Computed values

Task: estimate the r²SCAN+rVV10 result for the (100) face of TiNb2C (Cmmm, No. 65).
Answer: work function Φ 4.44 eV

Q: What does r²SCAN give for the (021) surface of Cu3NiO6 (Cmmm)?
A: The work function Φ is 6.36 eV.